{"formula": "ordered In0.4Al0.4Ga0.2N", "sg": "#5", "xc": "LDA", "remark": "doubtful: it includes the strain energy of another functional's geometry", "formation energy [eV per atom]": -0.9}
{"formula": "ordered W0.5Mo0.5S2", "case": "sheet, +2.25% biaxial strain in its plane", "xc": "HSEsol", "ionization potential [eV]": 6.2}
{"formula": "CoMnCTe", "sg": "#31", "xc": "r²SCAN", "net magnetic moment [μB per atom]": 0.6}
{"formula": "ordered Ga0.75Al0.25N", "sg": "#6", "case": "at 4 GPa", "xc": "LDA", "hole mass (harmonic mean over directions) [m_e]": 0.616}
{"formula": "HfVO4", "sg": "P-4m2", "xc": "PET-OMat-S (machine-learned potential)", "volume [Å³ per atom]": 10}
{"formula": "AuCuO4", "sg": "#38", "xc": "PBE", "formation energy [eV per atom]": 0.2}
{"formula": "Nb2V2CN3", "sg": "#44", "case": "-1.5% uniaxial strain along [001]", "xc": "PBE", "density of states within about 0.2 eV of the Fermi level [states/eV per atom]": 0.489}
{"formula": "Fe2Pt2PdNi3", "sg": "#25", "xc": "PBEsol", "lattice constant a [Å]": 3.630, "lattice constant b [Å]": 3.708, "lattice constant c [Å]": 7.435, "density [g/cm³]": 13.02, "mean distance to the nearest neighbour [Å]": 2.556, "shortest distance from Ni to its first shell of neighbours [Å]": 2.548}
{"formula": "Sn2Si6CGe7", "sg": "P3m1", "xc": "GFN1-xTB (tight binding)", "remark": "without LO-TO splitting", "highest zone-center phonon frequency [cm⁻¹]": 685}
{"formula": "Zr3NbC4", "sg": "#166", "case": "+2% biaxial strain in the (0001) plane, other dimensions held", "xc": "revTPSS", "density of states within about 0.2 eV of the Fermi level [states/eV per atom]": 0.276}
{"formula": "HfSiC2", "sg": "#186", "case": "+1.5% biaxial strain in the (0001) plane", "xc": "PBE", "theoretical band gap [eV]": 1.1}
{"formula": "ordered W0.5Mo0.5Se0.5STe0.5", "case": "sheet, +1.6% uniaxial strain along a shortest lattice vector, other dimensions held", "xc": "PBEsol", "energy relative to the unstrained cell [meV/atom]": 2.823, "uniaxial stress, positive in tension [N/m]": 1.902}
{"formula": "YP", "sg": "Fm-3m", "xc": "PBE", "bulk modulus [GPa]": 88}
{"formula": "ZrSiTe (zirconium silicon telluride)", "sg": "#129", "case": "-3% uniaxial strain along [110], other dimensions held", "xc": "PET-OMAD-S+D3(BJ) (machine-learned potential)", "energy relative to the unstrained cell [meV/atom]": 15.03, "uniaxial stress, positive in tension [GPa]": -8.622}
{"formula": "TiSi2O6", "sg": "#5", "case": "-2.4% biaxial strain in the (001) plane", "xc": "rigid-ion Morse (force field)", "volume [Å³ per atom]": 14}
{"formula": "Al2Se3 (aluminum selenide)", "sg": "#169", "xc": "HSE06@PBE", "theoretical smallest direct gap [eV]": 3.393, "experiment": "Al2Se3 (defect wurtzite, P63mc): band gap 3.1 eV (300 K)"}